Calculations on ZrKCs2F6 in I4/mmm, #139 with r²SCAN (remark: the magnetic order is undecided) yield a net moment of 0.00 μB/atom.
With PBE, we obtain for Hf2Lu2BS3 in P-3m1, #164 a net moment of 0.00 μB/atom.
With r²SCAN, we obtain for ZrPd in Cmcm a net moment of 0.00 μB/atom.
With r²SCAN, we obtain for Rb2PH2 in Cm, #8 a net moment of 0.00 μB/atom.